Task: estimate the RPBE//rev-vdW-DF2 result for the reaction Si3H8* → SiH3SiH2* + SiH3* on Si-terminated MnP-type RhSi(011) (axes b < a < c) precovered with 4.4 PF3 per nm² (supercell area of 1.58 nm²) (remark: only an estimate, as no saddle converged; it binds differently on the clean surface; the clean surface's value is doubtful).
Answer: ΔEa,app (covered − clean), with gas-phase reference states 0.69 eV

Q: What does rev-vdW-DF2 give for the surface reaction SiH2I2* → SiH2I* + I* over Si-terminated NbSi2(10-12) with a preadsorbed I density of 5.2 per nm² (supercell area of 1.53 nm²) (remark: this method missed its lab check on clean surfaces' barriers; a lower path, on which other bonds change too, may exist; it binds differently on the clean surface)?
A: The ΔEa,app (covered − clean), with gas-phase reference states is 1.93 eV.

Task: estimate the rev-vdW-DF2 result for the reaction Pt(CH3)3(Cp)* → Pt(CH3)3* + (Cp)* on Si-terminated PtSi(011) (axes b < a < c) precovered with 3.8 CH3 per nm² (supercell area of 1.58 nm²) (remark: this method missed its lab check on clean surfaces' barriers; the barrier may be too high, as the path starts above the reactants' lowest state; the saddle has no imaginary mode on a rigid slab; the clean surface's value is doubtful; it binds differently on the clean surface; further bonds break past the saddle).
Answer: ΔEa,app (covered − clean), with gas-phase reference states -0.36 eV

Q: What does r2SCAN+rVV10//rev-vdW-DF2 give for the elementary step Al(CH3)3* → Al(CH3)2* + CH3* on IrAl(110) (Al/Ir termination) precovered with 9.8 F per nm² (supercell area of 1.02 nm²) (remark: the same calculation in rev-vdW-DF2 missed its lab check on clean surfaces' barriers; the layer has a lower arrangement that the search missed; the surface itself rearranges; the layer rearranges into a higher form than its reference, and a lower one may exist; the search may have missed a lower arrangement of the layer; may include a further rebuilding of the surface; the clean surface was searched harder than the layer; an earlier saddle may be higher; the clean surface's value is doubtful; it binds differently on the clean surface)?
A: The ΔEa,app (covered − clean), with gas-phase reference states is -0.83 eV.

Q: What does rev-vdW-DF2 give for HCOOH* decomposition into HCO* and OH* on the Ir(211) surface carrying 1.6 acac groups per nm² (1.82 nm² cell, acac: acetylacetonate) (remark: this method missed its lab check on clean surfaces' barriers; the layer has a lower arrangement that the search missed; counts from the reactant's rearranged layer; the top may be too high, as its layer is in a higher form than the reactant's; the search may have missed a lower arrangement of the layer; the clean surface's cell may differ in width)?
A: The ΔEa,app (covered − clean), with gas-phase reference states is 0.30 eV.

Q: What does rev-vdW-DF2 give for the Rh(hfac)(CO)2* → Rh(hfac)(CO)* + CO* step on a rhodium(211) surface precovered with 4.5 silicon atoms per nm² (1.78 nm² cell, hfac: hexafluoroacetylacetonate) (remark: this method missed its lab check on clean surfaces' barriers; DFT didn't follow the whole path; it binds differently on the clean surface)?
A: The ΔEa,app (covered − clean), with gas-phase reference states is 0.60 eV.

Task: estimate the RPBE//rev-vdW-DF2 result for the dissociation of MoOCl4* into MoOCl3* and Cl* on the Si-terminated (112) surface of tetragonal MoSi2 precovered with 6.5 Cl atoms/nm² (supercell area of 1.24 nm²) (remark: the saddle has no imaginary mode on a rigid slab; the surface itself rearranges; the layer rearranges into a higher form than its reference, and a lower one may exist; may include a further rebuilding of the surface; it binds differently on the clean surface).
Answer: ΔEa,app (covered − clean), with gas-phase reference states 4.04 eV

Q: What does optB88-vdW//rev-vdW-DF2 give for Co(CO)3(NO)* → Co(CO)3* + NO* on C2H5-precovered (3.3 nm⁻²) Al/Co-terminated CoAl(110) (supercell area of 0.91 nm²) (remark: the same calculation in rev-vdW-DF2 missed its lab check on clean surfaces' barriers; the barrier may be too high, as the path starts above the reactants' lowest state; the program warned about an electronic state; the clean surface's value is doubtful)?
A: The ΔEa,app (covered − clean), with gas-phase reference states is 0.39 eV.